Crystal; Space group; Functional; Refractive index at long wavelengths; Electronic permittivity; Refractive index at 589 nm; Birefringence at long wavelengths; Birefringence at 589 nm; Abbe number
SrCeInBr6; P-31c, No. 163; r²SCAN+U shifted to the HSE06 gap; 1.75; 3.07; 1.79; 0.021; 0.022; 31